Computed values

Crystal & Symmetry & Theory & Result & experiment \\
\hline
monoclinic Mn$_2$O$_3$(OH) & No. 6 & r2SCAN+U & site magnetic moment (max.) 3.26 μ_B; spontaneous magnetization 0.00 T; E(lowest non-FM order) − E(FM) -19 meV per magnetic atom & - \\
monoclinic NaAlVO$_4$F & No. 15 & r2SCAN+rVV10 & ΔE$_f$ -2.97 eV per atom & - \\
orthorhombic MoMn$_4$Fe$_3$ & No. 69 & r2SCAN & site magnetic moment (max.) 3.31 μ_B; spontaneous magnetization 0.75 T; absolute DOS spin polarization at E$_F$ 28 % & - \\
Fe3Ga2Te6 & P-3m1 & r2SCAN & site magnetic moment (max.) 3.34 μ_B; spontaneous magnetization 0.00 T; absolute DOS spin polarization at E$_F$ 0.00 %; E(lowest non-FM order) − E(FM) -133 meV per magnetic atom & - \\
orthorhombic Zn$_2$GaMoN$_4$ & No. 31 & r2SCAN & theoretical smallest direct gap 0.42 eV; theoretical band gap with SOC 0.39 eV & - \\
Ba2Fe3PdGe4 & P42/mcm & r2SCAN & B$_0$ 51 GPa & - \\
rhombohedral Bi$_2$O$_3$ & No. 146 & r2SCAN & theoretical smallest direct gap 3.22 eV & Bi2O3 (β, tetragonal, P-421c): band gap = 2.58 eV \\
tetragonal Ag$_5$PO$_4$ & No. 121 & r2SCAN+rVV10 & V/N 14.0 Å³/atom & - \\
monoclinic CrIr$_2$Ag & No. 12 & r2SCAN & V/N 14.5 Å³/atom & - \\
monoclinic Y$_2$TaPdS$_6$ & No. 14 & r2SCAN+rVV10 & density ρ 5.55 g/cm^3; signed distance to the hull of all other phases (positive above) 81 meV atom⁻¹; cohesive energy 5.59 eV per atom; density of states at the Fermi level 0.24 per eV per atom & - \\
beta-SrBr2 & Fm-3m & diffusion Monte Carlo on cohesion (with LDA's fixed nodes, against r2SCAN) & cohesive energy correction ΔE$_{coh}$ from diffusion quantum Monte Carlo 0.10 eV per atom & - \\
Rh2FeAl & I4/mmm & r2SCAN & site magnetic moment (max.) 3.43 μ_B; spontaneous magnetization 0.99 T; absolute DOS spin polarization at E$_F$ 55 %; E(lowest non-FM order) − E(FM) 124 meV per magnetic atom & - \\